Computed values

r2SCAN gives In on Si's site next to Zn on Si's site in diamond cubic Si [Fd-3m] (in its lowest form at each charge) a lowest eigenvalue of the elastic dipole tensor in charge state -1, with the Fermi level at the VBM (positive for lattice expansion) of -2.5 eV, an intermediate principal value of the elastic dipole tensor (positive = expansive) for charge state -1, Fermi level at the VBM of 12.8 eV and a largest principal value of the elastic dipole tensor in charge state -1 with the Fermi level at the VBM (positive for lattice expansion) of 12.8 eV.
ωB97M-V/C-PCM//B3LYP-D4 predicts that rupture of the B-O bond between B(OH)3 and OSiH3 in the monoanionic borosilicate glass cluster by HF in water (3 additional explicit water molecules, 1 M etchant, dissociative pathway) (remark: this method missed its lab check) has a complexation free energy at 25 °C (reactant complex minus separated reactants) of -4.2 kJ/mol, a relative Gibbs free energy of TS1 vs. separated reactants (B–O cleavage, 25 °C) of 8.2 kJ/mol, a ΔG of INT relative to isolated reactants at 25 °C (bond broken, vacated site empty) of -34.6 kJ/mol, a Gibbs energy at 25 °C of the second transition state, where the boron–fluorine bond forms, referenced to infinitely separated reactants of 3.3 kJ/mol and a Gibbs free energy of the product complex relative to the separated reactants at 25 °C of -20.7 kJ/mol.
HSE06 ΔSCF on r2SCAN+rVV10 geometries gives a surface N atom (bonded to 2 Si, and to Zn of the adsorbate; level with the adsorbate-free surface's top heavy atom; one of 2 alike) beside intact adsorbed ZnEt2 on bare β-Si3N4(10-10) (coverage 0.76 per nm²) (remark: its lab check passed, but had no case like this; at best metastable, as a reacted form is lower) a N 1s core ionization energy (relative to the vacuum level of the surface with no adsorbate, calibrated using one experimental peak) of 401.52 eV and a ΔBE(N 1s) vs. the substrate peak of -2.07 eV.
LAK on r2SCAN geometries predicts that cubic BN (F-43m) with a 6.25% C fraction on the N sublattice (5.3×10²¹ cm⁻³) (neutral dopants in a periodic supercell, undoped r2SCAN lattice parameters, without SOC) (remark: not checked against measurements) has a depth of EF below the valence-band edge for rigid undoped-host bands with the same hole count of 0.515 eV and a D(EF) for rigid bands of the pure host at matched hole density of 1.6e+22 per eV per cm³.